Computed values

Within DFT (PBEsol), orthorhombic O4TiV [Pmma, no. 51] is found to have a volume per atom of 10.9 Å3/atom.

Within HSE06 hybrid DFT, a Nb atom occupying a Ti lattice site (Nb_Ti) in rhombohedral CaSb2Ti [R-3m, no. 166] (1-in-7 replacement) is found to have a N(E) within ~0.4 eV of EF of 0.310 states/eV per atom.

Within MACE-MPA-0 (machine-learned potential), the (010) face of orthorhombic IrNb2PdSi2 [Pmc2_1, no. 26] (14.6-Å-thick slab) is found to have a surface energy per unit area of 2.31 J/m2.

Within r2SCAN meta-GGA, a neutral Sb-on-Mn antisite (site 2 of 2) in Mn3Pd12Sb [P4/mmm] (32-atom cell) is found to have a N(E) within ~0.4 eV of EF of 0.600 states/eV per atom, a spin polarization near the Fermi level of -8.43 %, a total magnetization of the cell of 24.27 μB and a maximum local spin moment of 4.348 μB.

rhombohedral F6NaRu [R-3, no. 148] was studied in WC, where its maximum local spin moment equals 1.996 μB.

Within HSE06 hybrid DFT, the (0001) surface of V3N2 [R-3c] (7.1 Å film) is found to have a calculated E_gap of 0.00 eV.

Pb on a lattice site (Pb_Sn) in alpha-tin [Fd-3m, no. 227] (1-in-32 replacement) was studied in vdW-DF-cx (remark: doubtful: it includes the strain energy of another functional's geometry), where its substitution energy equals 0.47 eV.

monoclinic Ge2Nb2Si4W [C2, no. 5] was studied in PET-OMAD-S (machine-learned potential), where its B0 equals 172 GPa.

Within DFT (PBEsol), tetragonal AlNbTiW [P4mm, no. 99] is found to have a ΔHf of -0.23 eV/atom.

As measured, bulk RbAuCdS2 (orthorhombic) has a band gap of 2.81 eV. The (001) surface of RbAuCdS2 [Pcca] (3.5 Å film) was studied in HSE06 hybrid DFT, where its calculated E_gap equals 2.62 eV.

The (10-10) surface of Sc2Mn3Ge [P63/mmc] (8.5 Å film) was studied in DFT (PBEsol), where its calculated E_gap equals 0.00 eV.

The (100) face of orthorhombic Nb5Sn [Cmmm, no. 65] (9.2-Å-thick slab) was studied in r2SCAN+SOC, where its vacuum work function equals 4.62 eV.